## Pd6Si2Ge (space group P-62m, no. 189)
DFT (PBEsol) results
volume: 14 Å³ per atom

## In2GaAl4Sb7 (space group Imm2)
PET-OMAD-S (machine-learned potential) results
volume: 30 Å³ per atom